First-principles data

Task: estimate the r2SCAN result for P at the Hf position in baddeleyite-type hafnium(IV) oxide (net spin 0 μB at charge +1 and 1 μB at charge 0, in a metastable form at charge +1) (remark: one charge is never the lowest (negative U); such energies were too low in their lab check).
Answer: vertical optical ionization energy, electron to the conduction band, initial charge state 0 4.53 eV

Q: What does DD-r²SCAN give for the vacancy–Al complex (V_O–Al_Zn) in InGaZnO4 (indium gallium zinc oxide) (P2/m, no. 10) (with its cations ordered, on the O site with 3 In + 1 Zn neighbours at a mean 2.12 Å, net spin 0 μB at charge +3 and 1 μB at charge +2) (remark: one charge is never the lowest (negative U); the pair isn't bound at some charges; such values missed their lab check)?
A: The vertical optical ionization energy, electron to the conduction band, initial charge state +2 is 2.06 eV and the vertical luminescence energy for valence-band hole capture, initial defect charge +2 is 2.03 eV.

Q: What does DD-r²SCAN give for the H–As complex (H_i–As_Si) in low quartz (silicon(IV) oxide) (net spin 0 μB at charge 0 and 1 μB at charge -1) (remark: it has rearranged away from the named sites; one charge is never the lowest (negative U); such values missed their lab check)?
A: The vertical optical ionization energy, electron to the conduction band, initial charge state -1 is 4.68 eV and the vertical luminescence energy for valence-band hole capture, initial defect charge -1 is 5.90 eV.

Task: estimate the HISS result for Ti at the Si position in β-trisilicon tetranitride (net spin 1 μB at charge -1 and 2 μB at charge -2) (remark: such values missed their lab check).
Answer: vertical optical ionization energy, electron to the conduction band, initial charge state -2 1.58 eV and vertical luminescence energy for valence-band hole capture, initial defect charge -2 5.04 eV

Q: What does DD-r²SCAN give for As on Ga's site in wurtzite GaN (P63mc) (net spin 0 μB at charge +2 and 1 μB at charge +1) (remark: one charge is never the lowest (negative U); such values missed their lab check)?
A: The vertical optical ionization energy, electron to the conduction band, initial charge state +1 is 2.18 eV and the vertical luminescence energy for valence-band hole capture, initial defect charge +1 is 1.51 eV.

Task: estimate the HISS result for Hg at the Zr position in monoclinic zirconium(IV) oxide (P21/c, no. 14) (net spin 0 μB at charge 0 and 1 μB at charge -1, in a metastable form at charge -1) (remark: one charge is never the lowest (negative U); such values missed their lab check).
Answer: vertical optical ionization energy, electron to the conduction band, initial charge state -1 3.00 eV